We ran HSE06 on a sheet of GeCrTe3 (+3.6% biaxial strain in its plane) and found that its magnetic moment is 0.6 μB/atom. We ran RPBE on Ti2RuFeO6 (space group R3) and found that its magnetic moment is 0.4 μB/atom.